Simulation summary

Formula	Symmetry	Theory	Result
tetragonal Be2 Mo1 N4 Zn1	No. 111	r2SCANh	formation enthalpy -0.7 eV per atom
tetragonal Ge1 Hf2 O8 Zr1	No. 121	r2SCAN meta-GGA	volume 11 Å^3/atom
hexagonal Br6 Rb1 V1 W1	No. 187	r2SCAN+U+rVV10	calculated minimum direct band gap 2.72 eV
K2SrP4O12	I-4	r2SCAN meta-GGA	magnetization M 0.0 Bohr magnetons per atom
orthorhombic Mn3 Sb1	No. 63	r2SCAN meta-GGA	formation enthalpy -0.1 eV per atom
rhombohedral Hf2 O12 Sn3 Ta2	No. 160	r2SCAN+rVV10	theoretical density 7.87 g/cm3; energy relative to the most stable decomposition products 138 meV per atom; cohesion energy 6.64 eV per atom
cubic Ge1 La2 Mn1 O6	No. 201	r2SCAN+U	volume 12 Å^3/atom
monoclinic Cl4 Cr1 K1 Na1	No. 4	r2SCAN+rVV10	maximum local magnetic moment 3.41 μ_B; net magnetization 0.00 T; magnetic energy difference ΔE = E_other − EFM (lowest-energy other order) -3 meV per magnetic atom
triclinic Mn2 O4 Sr1	No. 2	r2SCAN+U+rVV10	formation enthalpy -2.4 eV per atom
Ba5Sb3Cl	P63/mcm	GGA-PBE	formation enthalpy -1.4 eV per atom
tetragonal Ba1 Li1 Na3	No. 107	r2SCAN meta-GGA	magnetization M 0.0 Bohr magnetons per atom
Sm2Mg3Cd	P4/mmm	the free ion's multiplets	effective magnetic moment of the free f ion at 300 K 1.6 μ_B